Simulation summary

1. InAlO₃ [P6₃/mmc]: r²SCAN, Reuss's bound at 300 K r2SCAN Reuss-averaged bulk modulus at 300 K 200.5 GPa
2. Nb₃S₂ [I4/mmm]: r²SCAN+rVV10, Reuss's bound at 300 K r2SCAN Reuss-averaged bulk modulus at 300 K 43.2 GPa
3. CdTi3N2 [P63/mmc]: r²SCAN, Reuss's bound at 300 K r2SCAN Reuss-averaged bulk modulus at 300 K 157.5 GPa
4. CrGeO₄ [I4₁md]: r²SCAN, Reuss's bound at 300 K r2SCAN Reuss-averaged bulk modulus at 300 K 244.4 GPa